When a film of BaSnF6(11-20) on LaCuO2(01-12) is calculated with r2SCAN+rVV10, the work of separation W_sep is 0.552 J m-2, the shortest interatomic distance across the interface is 2.60 Å and the dipole-induced potential shift at the interface is 0.318 eV.

When bcc W(110)/BeSe(110) is calculated with r2SCAN+rVV10 with HSE06 band edges (remark: this method failed a lab check: a barrier's change between two metals on one substrate), the barrier height ΦBn is 1.03 eV and the barrier height ΦBp is 2.30 eV.

When the Sb(0001)–SnSe monolayer interface is calculated with r2SCAN+rVV10 with HSE06 band edges (remark: this method failed a lab check: a barrier's change between two contacts, against spectra), the barrier height ΦBn is 0.823 eV and the barrier height ΦBp is 0.722 eV.

When a film of Ta2N(10-10) on tetragonal ZrO2(100), fit 2 is calculated with r2SCAN+rVV10 (remark: this method failed a lab check: work of separation), the work of separation W_sep is 2.64 J m-2.

When a ZnSe(110)/Bi2Se3(0001) stack, fit 2 is calculated with r2SCAN+rVV10 with HSE06 band edges, the VBO (film relative to the substrate) is -0.307 eV and the CBO (film relative to the substrate) is 1.81 eV.

When a film of ZnF2(100) on Sr2Nb2O7(010) is calculated with r2SCAN+rVV10, the work of separation W_sep is 0.786 J m-2, the shortest interatomic distance across the interface is 1.89 Å and the dipole-induced potential shift at the interface is 0.655 eV.

When AlBe/ZrO2 is calculated with r²SCAN (remark: a learned potential made the glass; this method failed a lab check: effective work function on HfO₂), the EWF is 3.64 eV.

When an InP(110)/ferroelectric orthorhombic ZrO2(110) stack is calculated with r2SCAN+rVV10 with HSE06 band edges, the VBO (film relative to the substrate) is 2.54 eV and the CBO (film relative to the substrate) is -1.58 eV.

When Au on GaAs(001) is calculated with r2SCAN with HSE06 band edges (remark: this method failed a lab check: a barrier's change between two contacts on one III–V crystal; this method failed a lab check: a barrier's change between two nitrides or other such compounds on Si or Ge), the barrier height ΦBn is 0.756 eV and the barrier height ΦBp is 0.469 eV. As measured, Au on GaAs has a Schottky barrier for electrons of 0.87 eV (single crystal, (100) face, n-type, clean surface, C/V) and a Schottky barrier for holes of 0.52 eV.

When a PbI2(0001) [4H polytype]/InSe(0001) (P6_3/mmc) stack, fit 2 is calculated with r2SCAN+rVV10 with HSE06 band edges, the VBO (film relative to the substrate) is -0.844 eV and the CBO (film relative to the substrate) is 0.233 eV.

When P42/mnm ZnF2(100) on Immm Rb2PtS2(001), fit 2 is calculated with r2SCAN+rVV10 with HSE06 band edges, the VBO (film relative to the substrate) is -5.35 eV and the CBO (film relative to the substrate) is -1.60 eV.

When Cu(111)/hexagonal GaN(0001)A, fit 3 is calculated with r2SCAN+rVV10 with HSE06 band edges (remark: this method failed a lab check: a barrier's change between two metals on one substrate), the barrier height ΦBn is 1.36 eV and the barrier height ΦBp is 1.84 eV. Experiment gives Cu on GaN a Schottky barrier for electrons of 1.41 eV (film, 5e+17 carriers per cm³, sputtered Cu, C-V).